First-principles data

Q: What does r²SCAN+rVV10//rev-vdW-DF2 give for CH3C(CH)NC* on Ni/Si-terminated NiSi(111) (remark: the same calculation in rev-vdW-DF2 missed its lab check; the surface itself rearranges)?
A: The E_f [CH4(g)/NH3(g)/H2(g) reference] is 5.15 eV.

Q: What does r²SCAN+rVV10//rev-vdW-DF2 give for adsorbed SiOC(CH3)(CHC(CH3)(O)) on Cu(111) (remark: the same calculation in rev-vdW-DF2 missed its lab check; some starts fell apart, so it may be short-lived)?
A: The energy of formation from CH4(g), H2O(g), SiH4(g) and H2(g) is 5.22 eV.

Task: estimate the HSE06 hybrid DFT result for O interstitial near the amorphous HfO2/amorphous InGaZnO4 interface (3.9 Å into the amorphous HfO2 from interface 1, bonded to 3 Hf + 1 O at charge +2, bonded to 3 Hf at charge -2, Fermi level at the VBM of amorphous InGaZnO4, against O2 molecules) (remark: one site in one model; not converged with the cell's size; not checked against measurements).
Answer: E_form(q = +2) -2.52 eV, E_form(q = 0) 0.42 eV and E_form(q = -1) 3.14 eV

Task: estimate the optB88-vdW//rev-vdW-DF2 result for CH2CHCCH2_ads on iridium (211) (remark: the same calculation in rev-vdW-DF2 missed its lab check).
Answer: formation energy relative to CH4(g) and H2(g) 2.44 eV